DFT results

Q: What does HSE06 on r2SCAN geometries give for an In atom (bonded to 6 O at 2.09 to 2.38 Å) in amorphous ternary oxide containing indium and zinc in a mole ratio of 1 to 1 (no defects, quench #2) (remark: such values missed their lab check, which had only other elements; a learned potential made the glass)?
A: The C_Q (e²qQ/h) of ¹¹⁵In is 137 MHz.

Q: What does RPBE on r2SCAN+rVV10 geometries give for single Na atom on freestanding pristine monolayer 1T-SnS₂ (remark: the same calculation in r2SCAN+rVV10 missed its lab check)?
A: The E_sheet + E_free atom − E_sheet+atom at the most stable site is 1.98 eV and the transition-state energy for penetration relative to the free atom is 1.30 eV.

Task: estimate the ωB97M-V//ωB97X-D3(BJ) result for gaseous NF2 (name: nitrogen difluoride).
Answer: N 2p component of the MO hosting the attached electron after geometry relaxation of the anion 82 %, F 2p component of the MO hosting the attached electron after geometry relaxation of the anion 17 % and r.m.s. radius of the attached electron's orbital in the geometry-optimised anion 1.1 Å

Q: What does r2SCAN+rVV10 give for one NH3 molecule in OSG (SiCOH) with two methyl groups per three Si atoms (modeled as Si₂₇C₁₈O₄₅H₅₄) (most favorable site in one cell, center to nearest glass atom 2.29 Å before insertion, shortest contact after insertion 2.03 Å for N–Si, no thermal motion) (remark: the glass is a bond-switching model)?
A: The 7th highest harmonic vibrational wavenumber of the guest in the rigid glass is 780 cm-1, the 8th highest harmonic vibrational wavenumber of the guest in the rigid glass is 730 cm-1, the 9th highest harmonic vibrational wavenumber of the guest in the rigid glass is 380 cm-1, the 10th highest harmonic vibrational wavenumber of the guest in the rigid glass is 240 cm-1, the 11th highest harmonic vibrational wavenumber of the guest in the rigid glass is 210 cm-1 and the 12th highest harmonic vibrational wavenumber of the guest in the rigid glass is 170 cm-1.

Q: What does rev-vdW-DF2 give for the surface reaction CH₃N(CH)CH₂_ads → CH₃N(CH)CH_ads + H_ads on IrAl(110), Al/Ir termination (remark: not checked against measurements)?
A: The ΔE of reaction with adsorbates at infinite separation is -0.23 eV.

Q: What does r2SCAN with HSE06 band edges give for the Mn(Ga) defect in CuAu-ordered Ga₀.₅Al₀.₅As (P4̄m2, tetragonal) (alloy with ordered site occupancies) (remark: less sure for a partly filled d or f shell; this method missed its lab check)?
A: The charge-state transition level (0/-) referenced to the VBM is 0.28 eV and the charge-state transition level (0/-) under the CBM is 1.57 eV.

Q: What does r2SCAN+rVV10 give for an isolated GaN(0001) slab of 6 cation planes built from the P6_3mc wurtzite phase ((2×2) surface cell of 35 Å², F⁻ added to the positive face and H⁺ to the negative face, 3 of each) (remark: not checked against measurements)?
A: The surface energy per unit area (mean of both faces, relative to the crystal and free HF at 0 K) is 0.3 J/m², the energy relative to bulk wurtzite (P63mc) and isolated HF at 0 K is 46.2 meV per cation and the ΔE_rxn per pair of charges added to the faces (clean-slab reference, HF consumed, exothermic if negative) is -4.756 eV.

Task: estimate the RPBE on r2SCAN+rVV10 geometries result for a wurtzite Al₀.₆₇Sc₀.₃₃N(0001) film sandwiched between two Pt(111) electrodes under short-circuit boundary conditions (8 cation planes thick, ordered alloy with zigzag chains of the rarer cation, fcc Pt strained to fit the film, abrupt single-domain model, with Al in place of all the outermost cations at its top interface, polarized toward the top interface) (remark: the same calculation in HSE06 missed its lab check).
Answer: n-type Schottky barrier with polarisation pointing away from the interface 1.53 eV, electron Schottky barrier height with polarization pointing toward the interface 1.69 eV, hole Schottky barrier height with polarization pointing away from the interface 1.36 eV and depth of the valence-band maximum below the electrode Fermi level (P toward the interface) 1.21 eV

Q: What does DD-PBE0 on r2SCAN+rVV10 geometries give for a TiO₂/HfO₂ superlattice (anatase structure, (001) orientation) (P21/m symmetry, alternating blocks of 2 and 2 cation planes, mechanically free) (remark: not checked against measurements)?
A: The calculated band gap Eg is 4.3 eV.

Q: What does LAK on r2SCAN geometries give for an O atom (bonded to 1 In and 2 Ga; 3.50 Å from the defect) at an O vacancy holding two H (charge 0; as two H on metals; the missing O was bonded to 1 In, 1 Ga and 2 Zn; nearest metals Ga at 1.9 Å, Zn at 2.2 Å, In at 2.4 Å, Zn at 2.5 Å and Ga at 3.5 Å) in amorphous InGaZnO₄ quenched at 3 K/ps (remark: such values missed their lab check; a learned potential made the glass)?
A: The ¹⁷O NMR quadrupolar coupling parameter C_Q is 3.98 MHz.

Q: What does r2SCAN+rVV10 give for the reaction Al(CH3)3(g) + H* → Al(CH3)2* + CH4(g) (exchange with a surface group; the two bonds swap partners) at a surface C atom on 4H-SiC(0001̄) with hydrogen surface termination (simulation cell of area 0.98 nm²) (remark: its k-points omit Γ, so the gap may be too wide)?
A: The E_LUMO of the reacted slab vs. vacuum (any gas-phase product removed) is -1.22 eV.

Q: What does harmonic transition-state theory on r2SCAN+rVV10//rev-vdW-DF2 give for the fragmentation of surface-bound SiIN(CH₃)₂ into N(CH₃)₂ and SiI adsorbates on ZrSi₂(021) (Si as the terminating layer, unit cell edges c < a < b) (remark: the same calculation in rev-vdW-DF2 missed its lab check on barriers)?
A: The base-10 logarithm of the forward reaction rate constant in s⁻¹ at 200 °C is 6.7, the base-10 logarithm of the forward reaction rate constant in s⁻¹ at 300 °C is 7.6, the base-10 logarithm of the forward reaction rate constant in s⁻¹ at 400 °C is 8.2 and the base-10 logarithm of the per-site reverse rate constant in s⁻¹ at 300 °C and unit coverages is 2.1.

Q: What does PBEsol give for Zn-Si co-doped wurtzite Al₀.₆₇Sc₀.₃₃N with 4.17% Zn and 4.17% Si on the cation sites (0 GPa, Al₂₈Sc₁₆Si₂Zn₂N₄₈ quasirandom supercell, single configuration, one polar domain) (remark: the same calculation in r2SCAN+rVV10 missed its lab check)?
A: The d33 is 29.0 pm/V, the d31 is -10.5 pm/V, the d15 is -2.9 pm/V and the effective piezoelectric coefficient d33,f of a clamped film along c is 14.17 pm/V.

Q: What does transition-state theory on r2SCAN+rVV10 give for the reaction HfCp(NMe2)3 → C11H22HfN3* + H* (by C-H scission; HfCp(NMe2)3 = (cyclopentadienyl)tris(dimethylamido)hafnium) at a full inhibitor layer of butanoic acid (bound by nPrCOOH → C4H7O2* + ½ H2; 6.3 per nm²), less one molecule per cell, on bare (0001) face of ruthenium (10 Pa gas pressure, 1.57 nm² cell) (remark: not checked against measurements; from a constrained structure, not a true saddle; the final products' energy is unknown; with estimated vibrations)?
A: The log10(net TOF / s⁻¹) at 150 °C, without competing reactions is -57.3, the log10(net TOF / s⁻¹) at 250 °C, without competing reactions is -47.7 and the log10(net TOF / s⁻¹) at 350 °C, without competing reactions is -41.1.

Q: What does r2SCAN on HSE06 geometries give for the Hᵢ defect in ordered Hf₀.₅Zr₀.₅O₂ (Pc, monoclinic) (polar orthorhombic phase, Hf and Zr in alternate (001) planes, charge 0, spin 1/2, about C1 symmetry, nucleus: H with 1 O at 1.01 Å, 2 Hf at 2.41 to 2.43 Å and 1 Zr at 2.56 Å, part of the defect, 2.56 Å from the atom with the most spin) (remark: this charge is never the stable one)?
A: The A_iso(¹H) is 31.5 MHz, the ¹H dipolar hyperfine coupling T (A∥ = a_iso + 2T) is 18.5 MHz and the atomic spin population (Voronoi partitioning) is 0.204 electrons.

Q: What does PBEsol give for polar o-Hf₀.₅Zr₀.₅O₂ with 6.25% of the cations replaced by Y and 1.56% of the O sites left vacant as compensation (Hf₁₅Zr₁₅Y₂O₆₃ SQS (one configuration), (001) film, in-plane strain +1% biaxial, single domain, long axis labelled 1, polarization axis labelled 3 with its sense taken from the fluorite parent) (remark: not checked against measurements)?
A: The d33,f along the film normal is -4.58 pm/V.

Task: estimate the r2SCAN+rVV10 result for the band of the scissor of SiH2 bonded to two O (one mode per cell) at the reacting site after the step O-SiH2I* + H2O → O-SiH2(OH)* + HI (earlier: SiH2I2 binds at O-H and loses I as HI) on OH-terminated α-cristobalite SiO₂(101) with 4.9 single Si-OH groups per nm² (simulation cell of 1.6 nm²) (remark: not checked against measurements; the product may have lower forms).
Answer: out-of-plane IR intensity per cell 81 km/mol

Task: estimate the ωB97M(2)//PBE0-D3(BJ) result for gaseous CoCl2(C2H4).
Answer: energy of the BS doublet above the quartet 35.5 kJ mol⁻¹

Task: estimate the scalar-relativistic MP2 result for an isolated pair of neutral C and Al atoms (lowest electronic state found, relative to the separate atoms) (remark: not checked against measurements).
Answer: E_int at R = 0.07 Å 10150.6 eV, E_int at R = 0.1 Å 6034.3 eV, E_int at R = 0.125 Å 4237.8 eV, E_int at R = 0.15 Å 3128.0 eV, E_int at R = 0.2 Å 1899.3 eV and E_int at R = 0.25 Å 1260.1 eV

Task: estimate the HSE06 (relaxed in HSE06) result for one N atom replacing one O atom in a-Ga₂O₃ (Ga–O bond distances of 1.79, 1.86 and 1.98 Å at this oxygen site before the defect is introduced) (remark: a learned potential made the glass; not checked against measurements, and a related check on crystals missed; one site in one model).
Answer: charge-state transition level (+/0) under the CBM 2.29 eV, charge-state transition level (0/-) under the CBM 1.38 eV, charge-state transition level (+/-) referenced to the VBM 1.62 eV, charge-state transition level (+/0) referenced to the VBM 1.17 eV and charge-state transition level (0/-) referenced to the VBM 2.08 eV

Q: What does RPBE give for an ordered alloy with Zn substituting for 1 of 8 Ga atoms in gallium(III) arsenide (GaAs) (F4̄3m, cubic) (F4̄3m Ga₇ZnAs₈ cell, zero net charge, (111)[112̄] shear deformation with all other strains free to relax)?
A: The τ_true(γ = 42%) is 4.88 GPa.

Task: estimate the PBEsol on HSE06 geometries result for the Au(Si)–Fᵢ pair in silicon (Si) (charge -1, spin 1/2, about Cs symmetry, nucleus: F with 1 Si at 1.63 Å, part of the defect, 2.67 Å from the atom with the most spin) (remark: a mean over unlike nuclei or directions; sensitive to the k-mesh).
Answer: atomic spin population (Voronoi partitioning) 0.009 electrons

Q: What does DD-r2SCAN give for the F(O)–Hᵢ pair in m-hafnium dioxide (3-fold Hf-coordinated O site, mean distance 2.08 Å, total magnetic moment 1 μB for q = -1 and 0 μB for q = -2, metastable configuration for q = -2) (remark: one charge is never the lowest (negative U))?
A: The ΔQ (-1/-2) is 2.40 amu^½ Å and the largest single-atom relaxation between charge states -1 and -2 is 0.15 Å.

Q: What does CCSD(T)//ωB97X-D3(BJ) give for the gas-phase dissociative electron attachment e⁻ + EtCOOH → CH3CH2CO + OH⁻ (parent molecule: propionic acid) (remark: not checked against measurements)?
A: The thermochemical reaction threshold ΔE(0 K) is 2.85 eV.